Computed values

Compound; Space group; Case; Functional; Remark; Formation energy [eV]
hexagonal MoSe4Ta; P-6m2, hexagonal; neutral Se vacancy (V(Se)) (next to 3 Mo), (0001) biaxial strain ε = -0.75%, 24-atom cell, relative to the pure elements; PET-OMat-S (machine-learned potential); doubtful: it includes the strain energy of another functional's geometry; 2.96
tetragonal MgO4Sn3; I4mm, tetragonal; neutral Sn antisite on the Mg site (Sn(Mg)), 32-atom supercell, referenced to the pure elements; r2SCAN+rVV10; doubtful: it includes the strain energy of another functional's geometry; 2.03
ilmenite-type MgGeO3; R-3; neutral Ge vacancy, 40-atom cell, from the pure elements; DFT-PBEsol; -; 11.32
trigonal MoSSeTe2W; P3m1, trigonal; neutral Mo vacancy (V(Mo)) (next to 3 Se and 3 Te), 36-atom supercell, referenced to the pure elements; SevenNet-l3i5 (machine-learned potential); doubtful: it includes the strain energy of another functional's geometry; 2.48
monoclinic AlNa3P2; C2/c, monoclinic; neutral Al vacancy (V(Al)), 24-atom supercell, referenced to the pure elements; optB86b-vdW; doubtful: it includes the strain energy of another functional's geometry; 4.16
FeB-type TiSi; Pnma; neutral Ti-on-Si antisite, 32-atom cell, Ti-rich; DFT-r2SCAN; -; 1.26
face-centered cubic gold; -; neutral C interstitial (C(i)), 27-atom supercell, referenced to the pure elements; rVV10; doubtful: it includes the strain energy of another functional's geometry; 4.60
MgV2O6; C2/m; neutral O vacancy (3-fold site), 27-atom cell, from the pure elements; DFT-r2SCAN; doubtful: it includes the strain energy of another functional's geometry; 4.34
orthorhombic barium titanate; Cmm2, orthorhombic; neutral Ti self-interstitial (Ti(i)), (110) biaxial strain ε = +2.4%, 30-atom cell, relative to the pure elements; PET-OMat-S (machine-learned potential); -; 3.47
Sb4S3Te3; -; neutral Te vacancy (6-fold site) in a sheet, 20-atom cell, from the pure elements; r2SCAN+D3(BJ); doubtful: it includes the strain energy of another functional's geometry; 1.16
cubic nickel disilicide; Fm-3m, cubic; neutral Si antisite on the Ni site (Si(Ni)), Ni-rich case, periodic cell with 24 atoms; AM05; doubtful: it includes the strain energy of another functional's geometry; 3.60
α-H2NNa; Fddd, orthorhombic; neutral Na self-interstitial (Na(i)), 32-atom supercell, referenced to the pure elements; DFT-r2SCAN; -; 0.96